When Co4Ni5Cu (#8) is calculated with PBEsol, the formation energy from the elements is 0.03 eV per atom.